formula & space group & case & method & remark & result \\
\hline
corundum (Al₂O₃) & - & Ge_Al, charge 0, spin 1/2, about C3 symmetry, nucleus: O with 3 Al at 1.84 to 1.96 Å and 1 Ge at 1.97 Å, 1.97 Å from the atom with the most spin, mean of 3 alike & r2SCAN on HSE06 geometries & this charge is never the stable one; in a test radical the isotropic part was over 25% off the all-electron value & ¹⁷O Fermi contact term -140 MHz; axial component of the ¹⁷O hyperfine tensor, (A∥ − A_iso)/2 -20.6 MHz \\
monoclinic HfO2 & P21/c & As on Hf's site, charge -2, spin 1/2, about C1 symmetry, nucleus: O with 1 As at 1.86 Å and 2 Hf at 2.02 to 2.16 Å, 1.86 Å from the atom with the most spin & DD-PBE0 on HSE06 geometries & this charge is never the stable one & ¹⁷O Fermi contact term -8.45 MHz; axial component of the ¹⁷O hyperfine tensor, (A∥ − A_iso)/2 -8.63 MHz; ¹⁷O quadrupolar coupling constant CQ -3.73 MHz; atomic spin population (Voronoi partitioning) 0.064 electrons \\
quartz (SiO₂) & P3₂21, No. 154 & V_O, charge -1, spin 1/2, about C1 symmetry, nucleus: O with 2 Si at 1.61 to 1.63 Å, 4.23 Å from the atom with the most spin & DD-PBE0 on HSE06 geometries & a lower, rearranged state exists & ¹⁷O Fermi contact term -4.42 MHz; axial component of the ¹⁷O hyperfine tensor, (A∥ − A_iso)/2 -0.77 MHz; ¹⁷O quadrupolar coupling constant CQ -5.32 MHz; atomic spin population (Voronoi partitioning) 0.005 electrons \\
ZnGaInO₄ & P2/m, No. 10 & (N_O + Al_Zn) complex, Ga and Zn ordered in rows, charge +1, spin 1/2, on the O site with 2 Ga and 2 Zn at a mean 2.03 Å, about Cs symmetry, nucleus: O with 2 Ga at 1.92 Å, 1 Zn at 2.03 Å and 1 Al at 2.22 Å, 2.79 Å from the atom with the most spin & DD-PBE0 on HSE06 geometries & - & ¹⁷O Fermi contact term -15.5 MHz; axial component of the ¹⁷O hyperfine tensor, (A∥ − A_iso)/2 -4.45 MHz; ¹⁷O quadrupolar coupling constant CQ 3.81 MHz; atomic spin population (Voronoi partitioning) 0.024 electrons \\
anatase TiO2 & I41/amd & vacancy of Ti, charge 0, spin 1, about C1 symmetry, nucleus: O with 2 Ti at 1.80 to 1.82 Å, 3.25 Å from the atom with the most spin & r2SCAN on HSE06 geometries & the state is in doubt; in a test radical the isotropic part was over 25% off the all-electron value & ¹⁷O Fermi contact term -5.13 MHz; axial component of the ¹⁷O hyperfine tensor, (A∥ − A_iso)/2 -1.67 MHz \\
ordered Hf₀.₅Zr₀.₅O₂ & Pc, No. 7 & Oᵢ, polar orthorhombic phase, Hf and Zr in alternate (001) planes, charge +1, spin 1/2, about C1 symmetry, nucleus: O with 2 Hf at 2.06 to 2.16 Å and 1 Zr at 2.14 Å, 2.54 Å from the atom with the most spin & PBEsol on HSE06 geometries & this charge is never the stable one & ¹⁷O Fermi contact term -7.47 MHz; axial component of the ¹⁷O hyperfine tensor, (A∥ − A_iso)/2 -7.79 MHz; ¹⁷O quadrupolar coupling constant CQ 2.05 MHz; atomic spin population (Voronoi partitioning) 0.049 electrons \\
β-Ga2O3 & C2/m & Co on Ga's site, charge +1, spin 1/2, on the Ga site with 6 O at a mean 2.00 Å, about Cs symmetry, nucleus: O with 1 Co at 1.90 Å and 3 Ga at 1.90 to 2.13 Å, 1.9 Å from the atom with the most spin & DFT-HSE06 & - & ¹⁷O Fermi contact term 1.09 MHz; axial component of the ¹⁷O hyperfine tensor, (A∥ − A_iso)/2 7.85 MHz; ¹⁷O quadrupolar coupling constant CQ -4.48 MHz; quadrupole asymmetry parameter 0.84; atomic spin population (Voronoi partitioning) -0.034 electrons; atomic s spin population ρs (PAW sphere) -0.001 electrons \\
B4 ZnO & - & (V_Zn + F_O) complex, charge +1, spin 1, about Cs symmetry, nucleus: O with 4 Zn at 1.95 to 1.98 Å, 3.02 Å from the atom with the most spin, mean of 2 alike & r2SCAN on HSE06 geometries & in a test radical the isotropic part was over 25% off the all-electron value & ¹⁷O Fermi contact term -2.43 MHz; axial component of the ¹⁷O hyperfine tensor, (A∥ − A_iso)/2 -3.82 MHz \\
rutile GeO2 & P42/mnm & vacancy of O, charge +1, spin 1/2, about C2v symmetry, nucleus: O with 3 Ge at 1.88 to 1.90 Å, 1.9 Å from the atom with the most spin, mean of 4 alike & DD-PBE0 on HSE06 geometries & this charge is never the stable one & ¹⁷O Fermi contact term -44.7 MHz; axial component of the ¹⁷O hyperfine tensor, (A∥ − A_iso)/2 -5.01 MHz; ¹⁷O quadrupolar coupling constant CQ 8.03 MHz; atomic spin population (Voronoi partitioning) 0.038 electrons \\
baddeleyite (ZrO₂) & - & V_O, charge -1, spin 1/2, on the O site with 4 Zr at a mean 2.21 Å, about C1 symmetry, nucleus: O with 3 Zr at 2.02 to 2.11 Å, 2.1 Å from the atom with the most spin & DD-PBE0 on HSE06 geometries & - & ¹⁷O Fermi contact term -0.99 MHz; axial component of the ¹⁷O hyperfine tensor, (A∥ − A_iso)/2 -2.36 MHz; ¹⁷O quadrupolar coupling constant CQ 0.67 MHz; atomic spin population (Voronoi partitioning) 0.042 electrons \\
MgO & Fm3̄m, No. 225 & (Hᵢ + Hᵢ) complex, charge +1, spin 1/2, about D2h symmetry, nucleus: O with 6 Mg at 2.07 to 2.16 Å, 3.07 Å from the atom with the most spin, mean of 4 alike & DD-PBE0 on HSE06 geometries & this charge is never the stable one & ¹⁷O Fermi contact term -12.7 MHz; axial component of the ¹⁷O hyperfine tensor, (A∥ − A_iso)/2 -2.41 MHz; ¹⁷O quadrupolar coupling constant CQ -0.21 MHz; atomic spin population (Voronoi partitioning) 0.013 electrons \\